rhombohedral Rh3Fe2CuS8 in #160
functional: r2SCAN meta-GGA
electron effective mass m*: 2.10 m_e